[HSE06] Cd4HgS4Se (Imm2), (010) surface, 8.3 Å film: IP = 6.12 eV